Relaxed structures from a DFT study of Sn at the coincidence interface of Mo(110) with two sheets of graphene

They can include metastable forms and reference structures, such as a clean host or a free molecule. Learned potentials proposed many of the starting structures, and made any amorphous part.

A periodic cell (127 Mo and 1 Sn atoms), relaxed in r2SCAN+rVV10:
128
Lattice="12.5754 0 0 0 12.5754 0 0 0 12.5754" pbc="T T T"
Sn 0 0.001 0
Mo 3.13 0 0.001
Mo 6.287 0.001 0
Mo -0.001 3.13 0
Mo 6.287 3.144 0
Mo 3.154 3.155 -0.001
Mo 9.419 3.156 0
Mo 0 6.288 0
Mo 3.143 6.288 0
Mo 6.287 6.288 0
Mo 9.432 6.288 0
Mo 0 9.446 -0.001
Mo 3.155 9.421 -0.001
Mo 6.288 9.433 -0.001
Mo 9.421 9.421 0
Mo 1.613 1.614 1.613
Mo 4.722 1.573 1.571
Mo 7.851 1.573 1.572
Mo 10.962 1.616 1.613
Mo 1.572 4.724 1.571
Mo 4.715 4.717 1.573
Mo 7.86 4.716 1.572
Mo 11.004 4.725 1.571
Mo 1.571 7.853 1.571
Mo 4.715 7.861 1.573
Mo 7.86 7.861 1.572
Mo 11.003 7.853 1.572
Mo 1.615 10.963 1.612
Mo 4.724 11.005 1.57
Mo 7.852 11.004 1.572
Mo 10.961 10.963 1.614
Mo 0 0.001 3.13
Mo 6.287 0.001 3.142
Mo 3.147 3.148 3.146
Mo 6.287 3.144 3.143
Mo 9.427 3.149 3.148
Mo 0 6.289 3.143
Mo 3.143 6.289 3.142
Mo 6.287 6.289 3.148
Mo 9.433 6.289 3.143
Mo 3.147 9.429 3.147
Mo 6.287 9.433 3.142
Mo 9.428 9.43 3.147
Mo 3.155 0.001 3.155
Mo 9.42 0.001 3.154
Mo 0 3.156 3.154
Mo 0 9.422 3.154
Mo 1.571 1.573 4.722
Mo 4.714 1.573 4.714
Mo 7.86 1.573 4.715
Mo 11.003 1.573 4.723
Mo 1.572 4.716 4.714
Mo 4.717 4.719 4.718
Mo 7.856 4.719 4.718
Mo 11.002 4.716 4.715
Mo 1.573 7.861 4.714
Mo 4.718 7.858 4.718
Mo 7.857 7.859 4.717
Mo 11.003 7.86 4.714
Mo 1.571 11.004 4.723
Mo 4.715 11.003 4.715
Mo 7.86 11.005 4.715
Mo 11.004 11.004 4.723
Mo 0 0.001 6.287
Mo 3.142 0 6.288
Mo 6.287 0.001 6.287
Mo 9.433 0.001 6.287
Mo 0 3.144 6.287
Mo 3.143 3.143 6.287
Mo 9.432 3.144 6.288
Mo 6.287 3.15 6.288
Mo 0 6.288 6.287
Mo 3.149 6.288 6.287
Mo 6.287 6.288 6.287
Mo 9.426 6.288 6.288
Mo 0 9.433 6.287
Mo 3.143 9.433 6.287
Mo 6.288 9.426 6.287
Mo 9.432 9.433 6.287
Mo 1.571 1.572 7.851
Mo 4.715 1.572 7.86
Mo 7.86 1.573 7.86
Mo 11.003 1.572 7.852
Mo 1.571 4.716 7.86
Mo 4.717 4.718 7.857
Mo 7.857 4.718 7.857
Mo 11.002 4.715 7.86
Mo 1.572 7.86 7.86
Mo 4.719 7.857 7.857
Mo 7.858 7.857 7.857
Mo 11.003 7.86 7.86
Mo 1.571 11.003 7.852
Mo 4.715 11.003 7.86
Mo 7.86 11.003 7.86
Mo 11.004 11.004 7.852
Mo 0 0 9.445
Mo 3.155 0 9.42
Mo 6.288 0.001 9.433
Mo 9.42 0.001 9.419
Mo 3.147 3.147 9.427
Mo 6.288 3.143 9.433
Mo 9.428 3.148 9.428
Mo -0.001 3.155 9.421
Mo -0.001 6.288 9.432
Mo 3.142 6.288 9.432
Mo 6.287 6.288 9.426
Mo 9.432 6.288 9.432
Mo 0 9.421 9.421
Mo 3.147 9.427 9.427
Mo 6.288 9.433 9.432
Mo 9.428 9.428 9.428
Mo 1.613 1.614 10.96
Mo 4.723 1.573 11.003
Mo 7.851 1.571 11.004
Mo 10.96 1.613 10.963
Mo 1.572 4.723 11.003
Mo 4.715 4.715 11.003
Mo 7.86 4.716 11.002
Mo 11.004 4.723 11.004
Mo 1.571 7.852 11.003
Mo 4.715 7.86 11.003
Mo 7.86 7.86 11.002
Mo 11.003 7.853 11.004
Mo 1.613 10.961 10.962
Mo 4.724 11.004 11.002
Mo 7.852 11.003 11.003
Mo 10.962 10.963 10.962
Mo 9.445 0.001 12.574

A periodic cell (128 Mo and 1 Sn atoms), relaxed in r2SCAN+rVV10:
129
Lattice="12.5754 0 0 0 12.5754 0 0 0 12.5754" pbc="T T T"
Mo 6.425 0.046 0.003
Mo 9.428 0.012 0.005
Mo 12.451 0.037 0.006
Sn 2.535 0.608 0.003
Mo 6.252 3.147 0.003
Mo 9.392 3.165 0.006
Mo 12.503 3.216 0.005
Mo 3.105 3.265 0.006
Mo 3.129 6.289 0.005
Mo 6.269 6.289 0.005
Mo 9.41 6.306 0.005
Mo 12.552 6.326 0.006
Mo 3.099 9.291 0.007
Mo 6.287 9.429 0.004
Mo 9.427 9.447 0.006
Mo 12.572 9.464 0.006
Mo 4.218 11.498 0.004
Mo 4.699 1.565 1.595
Mo 7.856 1.605 1.59
Mo 10.944 1.613 1.589
Mo 4.693 4.725 1.583
Mo 7.829 4.727 1.577
Mo 1.53 4.774 1.587
Mo 10.963 4.755 1.579
Mo 4.718 7.831 1.601
Mo 1.537 7.862 1.591
Mo 7.859 7.858 1.569
Mo 10.992 7.888 1.577
Mo 1.579 11.02 1.595
Mo 7.885 11 1.599
Mo 10.993 11.025 1.583
Mo 1.356 1.789 1.854
Mo 4.899 10.817 2.043
Mo 6.256 3.151 3.148
Mo 9.414 6.303 3.149
Mo 12.565 9.461 3.15
Mo 3.124 0.02 3.178
Mo 6.34 0.049 3.212
Mo 9.428 0.017 3.154
Mo 12.529 0.013 3.18
Mo 3.129 3.19 3.179
Mo 9.394 3.168 3.154
Mo 12.488 3.23 3.215
Mo 3.125 6.289 3.154
Mo 6.273 6.267 3.151
Mo 12.549 6.324 3.153
Mo 6.389 9.328 3.242
Mo 3.091 9.378 3.214
Mo 9.449 9.446 3.152
Mo 4.691 1.585 4.732
Mo 7.843 1.596 4.726
Mo 10.969 1.596 4.735
Mo 1.547 4.748 4.735
Mo 4.696 4.72 4.72
Mo 7.837 4.724 4.724
Mo 10.967 4.75 4.729
Mo 4.704 7.846 4.743
Mo 7.876 7.842 4.736
Mo 1.546 7.874 4.727
Mo 10.994 7.88 4.723
Mo 1.557 11.026 4.732
Mo 7.869 11.013 4.744
Mo 10.998 11.022 4.721
Mo 1.542 1.599 4.761
Mo 4.703 11.013 4.799
Mo 3.122 0.018 6.293
Mo 6.286 0.02 6.292
Mo 9.419 0.015 6.293
Mo 12.553 0.021 6.293
Mo 3.12 3.162 6.293
Mo 6.263 3.155 6.293
Mo 9.397 3.159 6.294
Mo 12.541 3.176 6.294
Mo 3.125 6.296 6.293
Mo 6.276 6.278 6.293
Mo 9.42 6.296 6.293
Mo 12.558 6.318 6.293
Mo 3.12 9.429 6.294
Mo 6.294 9.422 6.292
Mo 9.439 9.44 6.293
Mo 12.561 9.454 6.293
Mo 1.542 1.599 7.825
Mo 4.703 7.845 7.841
Mo 7.875 7.842 7.849
Mo 4.704 11.012 7.787
Mo 7.869 11.012 7.841
Mo 4.69 1.584 7.854
Mo 7.844 1.595 7.858
Mo 10.969 1.593 7.851
Mo 1.547 4.747 7.852
Mo 4.695 4.72 7.865
Mo 7.836 4.723 7.864
Mo 10.966 4.749 7.859
Mo 1.546 7.873 7.859
Mo 10.993 7.879 7.862
Mo 1.558 11.026 7.855
Mo 10.997 11.02 7.866
Mo 6.388 9.326 9.34
Mo 3.123 0.015 9.409
Mo 6.338 0.049 9.372
Mo 9.427 0.016 9.432
Mo 12.526 0.013 9.407
Mo 3.128 3.187 9.407
Mo 6.255 3.15 9.436
Mo 9.393 3.167 9.434
Mo 12.486 3.229 9.371
Mo 3.124 6.288 9.432
Mo 6.272 6.267 9.434
Mo 9.414 6.303 9.436
Mo 12.549 6.323 9.434
Mo 3.09 9.377 9.375
Mo 9.449 9.445 9.434
Mo 12.563 9.461 9.438
Mo 4.901 10.813 10.542
Mo 1.349 1.787 10.732
Mo 4.698 1.565 10.991
Mo 7.854 1.604 10.994
Mo 10.942 1.612 10.999
Mo 4.692 4.724 11.003
Mo 7.829 4.725 11.01
Mo 1.53 4.774 10.999
Mo 10.963 4.755 11.009
Mo 4.715 7.83 10.985
Mo 1.535 7.861 10.995
Mo 7.857 7.857 11.017
Mo 10.989 7.888 11.009
Mo 1.577 11.018 10.991
Mo 7.885 11 10.985
Mo 10.992 11.025 11.004

A periodic cell (88 C, 95 Mo and 1 Sn atoms), relaxed in r2SCAN+rVV10 with the first 60 atoms held:
184
Lattice="1.8149 10.2666 0 -9.9819 5.1333 0 1.5356 -0.8638 19.158" pbc="T T T"
C -5.473 10.73 13.515
C -4.086 11.024 13.556
C -4.894 8.398 13.664
C -3.52 8.694 13.7
C -5.863 9.403 13.68
C -3.122 10.023 13.72
C -6.438 11.729 13.681
C -6.036 13.057 13.738
C -4.665 13.352 13.743
C -3.699 12.345 13.768
C -5.284 7.086 13.942
C -6.088 4.4 14.004
C 2.191 6.304 14.019
C -2.564 7.698 13.98
C -7.204 9.109 14.049
C -6.99 14.052 14.034
C -4.173 2.376 14.132
C -4.732 4.732 14.127
C -8.411 5.111 14.133
C -7.046 5.419 14.098
C -4.325 6.07 14.054
C -2.96 6.374 14.087
C -6.639 6.76 14.107
C -1.772 10.313 14.091
C 1.794 4.966 14.169
C 1.209 7.289 14.19
C -7.604 7.77 14.231
C -1.184 7.99 14.183
C 1.611 8.627 14.218
C -0.783 9.33 14.216
C 0.599 0.989 14.321
C -1.795 1.696 14.327
C 0.995 2.318 14.279
C -3.769 3.719 14.279
C -2.386 4.034 14.284
C 0.403 4.657 14.289
C -1.989 5.363 14.285
C -0.193 6.996 14.263
C 0.618 9.624 14.3
C -1.373 11.651 14.26
C -0.797 0.695 14.408
C -1.396 3.029 14.396
C 0.005 3.324 14.389
C -0.593 5.658 14.356
Mo -6.158 7.075 16.447
Mo 1.085 1.962 16.542
Mo -7.962 4.524 16.469
Mo -5.227 4.489 16.457
Mo -2.489 4.467 16.54
Mo -3.43 7.044 16.461
Mo 2.043 7.047 16.482
Mo -0.707 7.073 16.534
Mo -7.042 9.609 16.457
Mo -4.327 9.641 16.536
Mo -1.64 9.649 16.503
Mo 1.114 9.608 16.546
Mo -5.235 12.199 16.531
Mo -2.529 12.222 16.48
Mo -1.604 1.899 16.568
Mo 0.206 4.518 16.552
Mo -3.145 2.803 1.744
Mo -0.413 2.797 1.738
Mo -9.491 5.364 1.732
Mo -6.776 5.371 1.724
Mo -4.062 5.372 1.732
Mo -1.317 5.364 1.745
Mo -7.68 7.933 1.723
Mo -4.963 7.94 1.726
Mo -2.231 7.926 1.732
Mo 0.489 7.938 1.74
Mo -8.581 10.504 1.725
Mo -5.867 10.5 1.724
Mo -3.14 10.497 1.738
Mo -0.421 10.502 1.744
Mo -6.769 13.07 1.723
Mo -4.059 13.071 1.732
Mo -8.581 6.647 3.949
Mo -5.865 6.657 3.944
Mo -6.779 9.22 3.947
Mo -4.038 9.218 3.948
Mo 1.406 9.217 3.949
Mo -4.957 11.79 3.941
Mo -1.324 1.52 3.953
Mo -7.686 4.096 3.964
Mo -4.948 4.087 3.962
Mo -2.239 4.094 3.952
Mo 0.49 4.084 3.955
Mo -3.132 6.656 3.955
Mo -0.417 6.656 3.964
Mo -1.318 9.22 3.961
Mo -7.685 11.788 3.951
Mo -2.238 11.796 3.95
Mo -0.393 2.834 6.137
Mo -4.952 7.937 6.14
Mo -5.862 10.509 6.125
Mo -0.426 10.475 6.138
Mo 0.47 0.247 6.22
Mo -3.106 2.806 6.211
Mo -6.763 5.37 6.171
Mo -4.058 5.385 6.169
Mo -1.338 5.382 6.203
Mo 1.377 5.374 6.185
Mo -7.679 7.921 6.16
Mo -2.226 7.928 6.206
Mo 0.5 7.935 6.212
Mo -3.133 10.523 6.15
Mo -6.767 13.073 6.152
Mo -4.041 13.093 6.164
Mo -2.255 4.168 8.305
Mo -5.845 6.637 8.319
Mo -6.765 9.189 8.295
Mo -4.067 9.269 8.293
Mo -7.658 11.712 8.322
Mo -4.968 11.831 8.287
Mo -2.286 11.789 8.345
Mo -7.68 4.101 8.359
Mo -4.937 4.086 8.364
Mo 0.491 4.08 8.378
Mo -8.521 6.65 8.359
Mo -3.128 6.734 8.368
Mo -0.406 6.652 8.418
Mo 1.427 9.124 8.376
Mo -1.331 9.257 8.367
Sn -1.32 1.525 8.476
C -6.503 10.377 10.422
C -5.094 10.67 10.419
C -5.905 8.039 10.455
C -4.501 8.335 10.496
C -6.905 9.04 10.534
C -4.098 9.665 10.523
C -4.693 12.001 10.525
C -5.696 13.008 10.506
C -7.116 4.077 10.629
C -5.308 5.707 10.649
C 1.113 5.929 10.596
C -6.309 6.703 10.59
C -2.707 9.985 10.568
C -7.489 11.387 10.573
C -3.296 12.308 10.649
C -7.092 12.721 10.596
C -5.708 4.367 10.665
C 0.158 6.951 10.722
C -3.522 7.324 10.676
C -2.152 7.633 10.691
C -8.293 8.723 10.703
C -1.738 8.979 10.714
C -4.722 3.38 10.817
C 0.707 4.584 10.783
C -8.099 5.071 10.844
C -3.922 5.999 10.799
C -7.703 6.407 10.789
C -1.2 6.609 10.81
C -2.303 11.323 10.78
C 0.569 8.288 10.87
C 1.931 8.596 10.874
C 1.299 2.261 10.96
C -0.393 9.3 10.995
C -2.967 5 11.096
C -1.598 5.296 11.101
C 2.334 9.911 11.101
C -3.368 3.671 11.161
C -0.632 4.288 11.154
C -0.01 10.598 11.339
C -0.981 11.607 11.255
C -0.436 0.63 11.404
C -0.039 1.968 11.365
C -2.409 2.672 11.405
C -1.018 2.974 11.428
Mo -6.164 3.218 18.645
Mo -7.048 5.781 18.639
Mo -4.333 5.791 18.635
Mo -5.22 8.356 18.636
Mo 0.213 0.649 18.705
Mo -3.445 3.214 18.677
Mo -0.699 3.22 18.718
Mo 2.048 3.226 18.669
Mo -1.608 5.785 18.701
Mo 1.136 5.794 18.666
Mo -2.514 8.339 18.665
Mo 0.206 8.347 18.679
Mo 2.925 8.357 18.67
Mo -6.143 10.932 18.652
Mo -3.432 10.907 18.661
Mo -0.723 10.905 18.686

A periodic cell (88 C, 95 Mo and 1 Sn atoms), relaxed in r2SCAN+rVV10 with the first 60 atoms held:
184
Lattice="1.8149 10.2666 0 -9.9819 5.1333 0 1.5356 -0.8638 19.158" pbc="T T T"
C -5.473 10.73 13.515
C -4.086 11.024 13.556
C -4.894 8.398 13.664
C -3.52 8.694 13.7
C -5.863 9.403 13.68
C -3.122 10.023 13.72
C -6.438 11.729 13.681
C -6.036 13.057 13.738
C -4.665 13.352 13.743
C -3.699 12.345 13.768
C -5.284 7.086 13.942
C -6.088 4.4 14.004
C 2.191 6.304 14.019
C -2.564 7.698 13.98
C -7.204 9.109 14.049
C -6.99 14.052 14.034
C -4.173 2.376 14.132
C -4.732 4.732 14.127
C -8.411 5.111 14.133
C -7.046 5.419 14.098
C -4.325 6.07 14.054
C -2.96 6.374 14.087
C -6.639 6.76 14.107
C -1.772 10.313 14.091
C 1.794 4.966 14.169
C 1.209 7.289 14.19
C -7.604 7.77 14.231
C -1.184 7.99 14.183
C 1.611 8.627 14.218
C -0.783 9.33 14.216
C 0.599 0.989 14.321
C -1.795 1.696 14.327
C 0.995 2.318 14.279
C -3.769 3.719 14.279
C -2.386 4.034 14.284
C 0.403 4.657 14.289
C -1.989 5.363 14.285
C -0.193 6.996 14.263
C 0.618 9.624 14.3
C -1.373 11.651 14.26
C -0.797 0.695 14.408
C -1.396 3.029 14.396
C 0.005 3.324 14.389
C -0.593 5.658 14.356
Mo -6.158 7.075 16.447
Mo 1.085 1.962 16.542
Mo -7.962 4.524 16.469
Mo -5.227 4.489 16.457
Mo -2.489 4.467 16.54
Mo -3.43 7.044 16.461
Mo 2.043 7.047 16.482
Mo -0.707 7.073 16.534
Mo -7.042 9.609 16.457
Mo -4.327 9.641 16.536
Mo -1.64 9.649 16.503
Mo 1.114 9.608 16.546
Mo -5.235 12.199 16.531
Mo -2.529 12.222 16.48
Mo -1.604 1.899 16.568
Mo 0.206 4.518 16.552
Mo -3.14 2.799 1.746
Mo -0.407 2.793 1.734
Mo -9.482 5.362 1.727
Mo -6.778 5.371 1.724
Mo -4.053 5.369 1.735
Mo -1.317 5.363 1.743
Mo -7.669 7.926 1.721
Mo -4.962 7.933 1.723
Mo -2.224 7.922 1.743
Mo 0.496 7.934 1.728
Mo -8.583 10.498 1.731
Mo -5.866 10.498 1.723
Mo -3.141 10.49 1.729
Mo -0.421 10.5 1.745
Mo -6.767 13.063 1.723
Mo -4.048 13.065 1.731
Mo -7.674 4.084 3.945
Mo -4.957 4.094 3.945
Mo -2.222 4.083 3.949
Mo 0.504 4.074 3.948
Mo -3.142 6.652 3.948
Mo -6.766 9.213 3.942
Mo -4.035 9.215 3.946
Mo -4.946 11.784 3.942
Mo -1.308 1.508 3.952
Mo -5.854 6.645 3.961
Mo -0.412 6.647 3.961
Mo -8.589 6.654 3.965
Mo -1.314 9.209 3.959
Mo 1.398 9.212 3.954
Mo -7.682 11.785 3.95
Mo -2.225 11.787 3.954
Mo -3.153 2.78 6.122
Mo -1.301 5.401 6.139
Mo -4.952 7.933 6.147
Mo -5.859 10.498 6.123
Mo -6.77 13.07 6.145
Mo 0.511 0.219 6.179
Mo -0.433 2.801 6.22
Mo -6.773 5.372 6.171
Mo -4.019 5.359 6.206
Mo 1.4 5.351 6.163
Mo -7.675 7.915 6.172
Mo -2.228 7.935 6.203
Mo 0.499 7.943 6.215
Mo -3.109 10.504 6.163
Mo -0.388 10.492 6.192
Mo -4.041 13.091 6.151
Mo -1.286 1.434 8.293
Mo -7.691 4.117 8.328
Mo -4.995 4.095 8.345
Mo -5.851 6.65 8.348
Mo -6.74 9.192 8.299
Mo -4.05 9.302 8.296
Mo -7.647 11.746 8.309
Mo -4.944 11.83 8.279
Mo -2.213 11.801 8.349
Mo 0.576 4.081 8.368
Mo -0.406 6.612 8.385
Mo -8.586 6.658 8.389
Mo -3.154 6.749 8.374
Mo 1.386 9.138 8.384
Mo -1.328 9.226 8.391
Sn -2.21 4.08 8.46
C -6.538 10.371 10.439
C -5.13 10.664 10.404
C -5.94 8.035 10.489
C -4.537 8.323 10.533
C -4.138 9.656 10.526
C -2.751 9.979 10.519
C -4.727 12 10.503
C -7.129 12.709 10.533
C -5.729 13.003 10.458
C -7.143 4.073 10.585
C 1.068 5.923 10.649
C -6.336 6.699 10.621
C -6.94 9.041 10.556
C -7.53 11.377 10.562
C -3.332 12.318 10.622
C -5.742 4.367 10.721
C -8.137 5.068 10.721
C -7.741 6.408 10.722
C -8.331 8.732 10.732
C -1.792 8.962 10.669
C -2.345 11.326 10.705
C -5.346 5.705 10.766
C 0.103 6.933 10.759
C -3.57 7.311 10.774
C -2.205 7.619 10.779
C 0.518 8.276 10.76
C 1.883 8.587 10.754
C -0.436 9.303 10.812
C 1.262 2.263 10.912
C -4.756 3.382 10.871
C 0.664 4.588 10.862
C 2.285 9.908 10.92
C -3.973 5.997 10.994
C -1.25 6.608 10.968
C -0.044 10.616 11.114
C -1.011 11.624 11.108
C -0.486 0.638 11.196
C -0.088 1.971 11.257
C -3.423 3.676 11.298
C -0.668 4.304 11.294
C -3.026 5.012 11.331
C -1.641 5.314 11.319
C -2.449 2.671 11.4
C -1.057 2.973 11.443
Mo -6.159 3.218 18.645
Mo -7.048 5.778 18.638
Mo -4.327 5.79 18.633
Mo -5.223 8.351 18.639
Mo -6.137 10.931 18.646
Mo 0.217 0.648 18.706
Mo -3.445 3.211 18.679
Mo -0.696 3.217 18.716
Mo 2.052 3.225 18.67
Mo -1.607 5.784 18.697
Mo 1.137 5.792 18.672
Mo -2.509 8.338 18.672
Mo 0.208 8.345 18.673
Mo 2.925 8.355 18.673
Mo -3.434 10.902 18.658
Mo -0.72 10.903 18.684

A periodic cell (88 C, 95 Mo and 1 Sn atoms), relaxed in r2SCAN+rVV10 with the first 60 atoms held:
184
Lattice="1.8149 10.2666 0 -9.9819 5.1333 0 1.5356 -0.8638 19.158" pbc="T T T"
C -5.473 10.73 13.515
C -4.086 11.024 13.556
C -4.894 8.398 13.664
C -3.52 8.694 13.7
C -5.863 9.403 13.68
C -3.122 10.023 13.72
C -6.438 11.729 13.681
C -6.036 13.057 13.738
C -4.665 13.352 13.743
C -3.699 12.345 13.768
C -5.284 7.086 13.942
C -6.088 4.4 14.004
C 2.191 6.304 14.019
C -2.564 7.698 13.98
C -7.204 9.109 14.049
C -6.99 14.052 14.034
C -4.173 2.376 14.132
C -4.732 4.732 14.127
C -8.411 5.111 14.133
C -7.046 5.419 14.098
C -4.325 6.07 14.054
C -2.96 6.374 14.087
C -6.639 6.76 14.107
C -1.772 10.313 14.091
C 1.794 4.966 14.169
C 1.209 7.289 14.19
C -7.604 7.77 14.231
C -1.184 7.99 14.183
C 1.611 8.627 14.218
C -0.783 9.33 14.216
C 0.599 0.989 14.321
C -1.795 1.696 14.327
C 0.995 2.318 14.279
C -3.769 3.719 14.279
C -2.386 4.034 14.284
C 0.403 4.657 14.289
C -1.989 5.363 14.285
C -0.193 6.996 14.263
C 0.618 9.624 14.3
C -1.373 11.651 14.26
C -0.797 0.695 14.408
C -1.396 3.029 14.396
C 0.005 3.324 14.389
C -0.593 5.658 14.356
Mo -6.158 7.075 16.447
Mo 1.085 1.962 16.542
Mo -7.962 4.524 16.469
Mo -5.227 4.489 16.457
Mo -2.489 4.467 16.54
Mo -3.43 7.044 16.461
Mo 2.043 7.047 16.482
Mo -0.707 7.073 16.534
Mo -7.042 9.609 16.457
Mo -4.327 9.641 16.536
Mo -1.64 9.649 16.503
Mo 1.114 9.608 16.546
Mo -5.235 12.199 16.531
Mo -2.529 12.222 16.48
Mo -1.604 1.899 16.568
Mo 0.206 4.518 16.552
Mo -3.159 2.805 1.738
Mo -0.417 2.799 1.735
Mo -9.501 5.367 1.729
Mo -6.791 5.377 1.72
Mo -4.066 5.377 1.73
Mo -1.329 5.368 1.73
Mo -7.684 7.938 1.715
Mo -4.97 7.941 1.724
Mo -2.234 7.932 1.738
Mo 0.484 7.938 1.735
Mo -8.592 10.508 1.733
Mo -5.874 10.505 1.718
Mo -3.155 10.502 1.732
Mo -0.431 10.507 1.738
Mo -6.78 13.071 1.724
Mo -4.062 13.07 1.729
Mo -1.345 1.534 3.949
Mo -7.687 4.086 3.941
Mo -4.971 4.096 3.942
Mo -8.601 6.657 3.946
Mo -5.884 6.658 3.943
Mo -6.792 9.223 3.946
Mo -4.06 9.225 3.938
Mo -1.341 9.231 3.947
Mo 1.383 9.225 3.94
Mo -7.683 11.788 3.942
Mo -2.238 4.096 3.955
Mo 0.475 4.097 3.954
Mo -3.142 6.655 3.951
Mo -0.424 6.658 3.959
Mo -4.974 11.797 3.953
Mo -2.237 11.79 3.962
Mo 0.506 0.27 6.117
Mo -4.969 7.945 6.127
Mo 0.458 7.908 6.131
Mo -5.878 10.508 6.133
Mo -3.164 2.833 6.174
Mo -0.451 2.821 6.191
Mo -6.782 5.363 6.155
Mo -4.06 5.377 6.153
Mo -1.345 5.369 6.217
Mo 1.381 5.375 6.196
Mo -7.717 7.942 6.167
Mo -2.248 7.952 6.165
Mo -3.148 10.53 6.158
Mo -0.405 10.51 6.204
Mo -6.805 13.089 6.187
Mo -4.046 13.082 6.161
Mo -1.375 1.613 8.281
Mo -7.641 4.092 8.341
Mo -4.943 4.074 8.328
Mo -5.889 6.633 8.294
Mo -3.177 6.696 8.321
Mo -6.782 9.16 8.298
Mo -4.092 9.261 8.289
Mo -4.969 11.811 8.31
Mo 0.484 4.099 8.398
Mo -2.224 4.172 8.379
Mo -8.619 6.656 8.363
Mo -0.421 6.702 8.385
Mo -1.423 9.227 8.351
Sn 1.361 9.245 8.429
Mo -7.665 11.718 8.368
Mo -2.229 11.784 8.366
C -5.759 7.857 10.426
C -4.951 10.485 10.426
C -5.161 5.52 10.507
C -6.163 6.52 10.537
C -4.352 8.151 10.451
C -6.752 8.864 10.538
C -3.951 9.481 10.527
C -6.355 10.197 10.49
C -4.557 11.823 10.543
C -5.564 4.182 10.593
C -3.764 5.815 10.594
C -3.363 7.144 10.586
C -1.981 7.459 10.641
C -8.14 8.541 10.576
C -2.555 9.792 10.623
C -5.556 12.821 10.637
C -4.574 3.189 10.725
C -6.971 3.892 10.669
C 0.876 4.418 10.707
C 1.286 5.764 10.74
C -7.556 6.21 10.69
C -7.328 11.209 10.703
C -3.154 12.116 10.654
C -2.799 4.803 10.826
C -1.022 6.447 10.784
C -8.542 7.2 10.783
C -1.57 8.8 10.781
C -2.167 11.131 10.811
C -0.478 4.09 10.911
C -7.953 4.876 10.871
C -1.435 5.109 10.855
C 0.334 6.777 10.934
C -6.934 12.531 10.863
C -3.205 3.482 10.97
C 0.101 1.771 11.172
C -2.247 2.486 11.229
C -0.869 2.778 11.199
C 2.106 8.378 11.243
C -0.242 9.088 11.216
C -0.825 11.419 11.197
C 0.727 8.077 11.255
C 2.505 9.71 11.263
C -0.282 0.448 11.396
C 0.143 10.415 11.384
Mo -6.165 3.219 18.644
Mo -7.052 5.782 18.637
Mo -4.333 5.793 18.63
Mo -5.227 8.357 18.639
Mo -6.145 10.933 18.648
Mo 0.208 0.652 18.704
Mo -3.451 3.215 18.676
Mo -0.701 3.221 18.719
Mo 2.046 3.228 18.663
Mo -1.615 5.788 18.692
Mo 1.132 5.795 18.67
Mo -2.514 8.342 18.668
Mo 0.202 8.348 18.678
Mo 2.921 8.359 18.669
Mo -3.439 10.907 18.659
Mo -0.725 10.907 18.684
